Within PET-MAD-S 1.6 (machine-learned potential), GaRuSr2 (R3m, No. 160) (ε_biax = +1.5% in the (0001) plane) is found to have an E(ε) − E(0) of 4.781 meV/atom and a mean in-plane stress σ∥ (positive = tensile) of 1.496 GPa.
Within rigid-ion Morse (force field), BaZnO2 (P3121) (-3.6% uniaxial strain along [0001], other dimensions held) is found to have an E(ε) − E(0) of 6.836 meV/atom and a stress along the uniaxial loading direction (positive for tension) of -3.607 GPa.